CoSi (F-43m, cubic) / PBE / density of states within about 0.2 eV of the Fermi energy: 0.526 states/eV per atom / energy difference ΔE with respect to the P213 phase: 979.0 meV atom⁻¹
Cu$_{2}$ZnSiO$_{4}$ (P-3m1, trigonal) / PBEsol / magnetic moment per atom: 0.03 μB per atom
SrPbHfTiO$_{6}$ (I-4, tetragonal), (100)-plane biaxial strain: +2%, cell clamped out of plane / PBEsol / energy relative to the unstrained structure: 10.14 meV atom⁻¹ / mean biaxial stress (tension positive): 5.774 GPa
ZrVHg (I4mm, tetragonal) / PET-OMat-S (machine-learned potential) / stiffness matrix element C11: 150.7 GPa / stiffness matrix element C12: 69.97 GPa / stiffness matrix element C13: 105.1 GPa / stiffness matrix element C33: 136.9 GPa / stiffness matrix element C44: -3.35 GPa
MgZrOs$_{2}$C$_{4}$ (P4mm, tetragonal) / PBE / density: 9.197 g/cm³ / average nearest-neighbor distance ⟨d$_{NN}$⟩: 1.776 Å / cell length a: 3.671 Å / c lattice constant: 7.290 Å / mean first-shell distance ⟨R⟩ for the Zr site: 2.099 Å
W2MoSi6 (C222) / PET-OMAD-S (machine-learned potential) (remark: without LO-TO splitting) / top zone-centre optical mode: 410 cm⁻¹
cubic SrHfO$_{3}$ (Pm-3m, cubic), -1.6% strain applied along the [110] axis / PBE / density: 7.413 g/cm³ / average nearest-neighbor distance ⟨d$_{NN}$⟩: 2.226 Å / minimum first-shell distance around O: 2.060 Å / longest O bond length in the first coordination shell: 2.074 Å / mean lateral strain ε$_{lat}$: 0.436 %; vs measured: unstrained SrHfO3 (perovskite): density = 7.74 g/cm³ (from unit-cell volume)
MgCdSTe (P3m1, trigonal) / PBE+D3(BJ) (remark: without LO-TO splitting) / top zone-centre optical mode: 358 cm⁻¹